crystal & case & theory & remark & mean Bader charge of H2O bound to 1 cation (at the face with the lower vacuum level) [e] \\
\hline
unsupported (001) nanosheet comprising 6 cationic layers of m-Hf0.5Zr0.5O2 (P21/c) & hafnium and zirconium occupying alternate planes, 3 H2O added to each face of the 27 Å² cell & r2SCAN+rVV10 & not checked against measurements; some molecules are loosely bound and turn easily; sensitive to the arrangement of H & -0.03 \\